DFT results

Task: estimate the r2SCAN+rVV10 result for the reaction [C4H6O2]H* + RuO4 → [C4H6O2]ORuO2(OH)* at a full inhibitor layer of butanoic acid (bound by nPrCOOH → C4H7O2* + ½ H2; 6.1 per nm²) on clean Cu(111) (in-plane cell area 1.48 nm²) (remark: an unconfirmed saddle).
Answer: reacting H-O distance at the transition state 1.09 Å, reacting C-O distance at the transition state 2.27 Å and reacting C-H distance at the transition state 1.53 Å

Task: estimate the r2SCAN+rVV10 result for the reaction Ru(EtCp)2 → C14H17Ru* + H* (by C-H scission, and then H2O leaves to the gas; Ru(EtCp)2 = bis(ethylcyclopentadienyl)ruthenium) at a full inhibitor layer of acetic acid (bound by AcOH + OH* → C2H3O2* + H2O; 5.6 per nm²), less one molecule per cell, on Cu2O(100) with 5.6 bridging OH per nm² (a model of copper's native oxide) (1.43 nm² cell).
Answer: reacting H-O distance at the transition state 1.29 Å, reacting C-Cu distance at the transition state 1.99 Å, reacting C-H distance at the transition state 1.39 Å and reacting O-Cu distance at the transition state 2.37 Å

Q: What does r2SCAN+rVV10 give for the reaction [C5H6O2]H* + Hf(OtBu)4 → [C5H6O2]Hf(OtBu)3* + tBuOH (Hf(OtBu)4 = tetrakis(tert-butoxo)hafnium) at a full inhibitor layer of acetylacetone (enol) (bound by Hacac → C5H7O2* + ½ H2; 2.5 per nm²), less one molecule per cell, on clean Ru(0001) (in-plane cell area 1.57 nm²) (remark: an unconfirmed saddle)?
A: The shorter active H-O distance in the transition state is 1.03 Å, the longer of the two H-O distances involved in the reaction at the transition state is 1.50 Å, the shorter active Hf-O distance in the transition state is 2.15 Å and the longer of the two Hf-O distances involved in the reaction at the transition state is 2.97 Å.

Q: What does r2SCAN+rVV10 give for the reaction O-H* + RuO4 → O-RuO3(OH)* at a full inhibitor layer of butyl(dimethylamino)dimethylsilane (bound by SiMe2(nBu)(NMe2) + H* → SiC6H15* + C2H7N; 2.1 per nm²), less one molecule per cell, on amorphous SiO2 with 4.1 OH/nm² (in-plane cell area 1.45 nm²) (remark: one patch of a glass that a learned potential made; the slab has a lower form)?
A: The smallest of 4 reacting H–O interatomic distances at the saddle point is 1.08 Å, the maximum reacting H-O separation at the transition state among 4 is 1.35 Å and the reacting Ru-O distance at the transition state is 2.24 Å.